Simulation summary

formula & space group & theory & remark & ⟨d⟩ from the W site to its 6 NNs [angstrom] \\
\hline
WLi2O3 & C2/c & DFT (PBE) & - & 2.073 \\
WSnTe4 & P2/m & DFT (r2SCAN) & - & 2.739 \\
PtWS2Te2 & Cm & DFT (PBEsol) & - & 2.568 \\
V2WHfS8 & P2/m & DFT-LDA & - & 2.375 \\
W4SSe7 & Pm & PBE+D3(BJ) & - & 2.518 \\
WNb3O8 & Cmmm & DFT (r2SCAN) & doubtful & 1.996 \\
W2HfN3 & P2/m & DFT (r2SCAN) & - & 2.203 \\
WSSe & P2/m & rev-vdW-DF2 & - & 2.497 \\